{"compound": "GeSn", "space_group": "No. 53", "system": "uniaxial strain ε = -1% along [010]", "method": "DFT-HSE06", "remark": "doubtful: the k-mesh, or the interpolation on it, may be too coarse", "DOS within ~0.2 eV of E_F [states/eV per atom]": 0.033}